DFT results

According to RPA@r²SCAN, SiTeS (I212121) has a ΔH_mix relative to SiS2 (I-42d) and SiTe2 (I-42d) of 41.58 meV atom⁻¹.
According to HSE06, Si2TeS3 (C2) (remark: doubtful: it includes the strain energy of another functional's geometry) has a ΔH_mix relative to SiS2 (I-42d) and SiTe2 (I-42d) of 29.26 meV atom⁻¹.